Simulation summary

SevenNet-0 (machine-learned potential) run on tetragonal Fe7Pt9 (space group #139) (remark: not the ground state) finished: elastic constant C44 = 80.77 GPa, Poisson's ratio (Hill average) = 0.381, longitudinal speed of sound in a polycrystal = 4.082 km/s, transverse speed of sound in a polycrystal = 1.791 km/s, elastic Debye temperature = 249.4 K
SevenNet-l3i5 (machine-learned potential) run on tetragonal Mg6SnAl (space group #123), on the lattice of Mg6GaAl finished: elastic constant C44 = 6.97 GPa, Poisson's ratio (Hill average) = 0.415, longitudinal speed of sound in a polycrystal = 4.686 km/s, transverse speed of sound in a polycrystal = 1.785 km/s, elastic Debye temperature = 219.1 K
MACE-MPA-0 (machine-learned potential) run on Mg4Pt2GaPb (space group P-6m2) finished: elastic constant C44 = 30.80 GPa, Poisson's ratio (Hill average) = 0.348, longitudinal speed of sound in a polycrystal = 3.787 km/s, transverse speed of sound in a polycrystal = 1.827 km/s, elastic Debye temperature = 226.7 K
MACE-MPA-0 (machine-learned potential) run on Sn2Si5C (space group P3m1) finished: elastic constant C44 = 21.27 GPa, Poisson's ratio (Hill average) = 0.374, longitudinal speed of sound in a polycrystal = 4.794 km/s, transverse speed of sound in a polycrystal = 2.149 km/s, elastic Debye temperature = 262.2 K